Simulation summary

crystal, symmetry, case, theory, result
ordered AlSe0.75S0.25, "R3m, rhombohedral", -, PBE+D3(BJ), lattice constant a 3.688 Å; lattice constant c 48.38 Å
Bi2SSeTe, R3m, -, PBE+D3(BJ), lattice constant a 4.167 Å; lattice constant c 28.60 Å; density 7.604 g/cm³; mean distance to the nearest neighbour 2.945 Å; mean spacing of the layers 9.534 Å
HgIn, "R-3m, rhombohedral", "Ag substituting for In, substituted fraction x = 1/16", PBE, lattice constant a 3.632 Å; lattice constant c 14.14 Å; mean distance from the doped site to its 6 nearest neighbours 3.071 Å; change in volume per atom -0.430 %
InAlBAs3, "P3m1, trigonal", -, PBE, lattice constant a 3.941 Å; lattice constant c 9.908 Å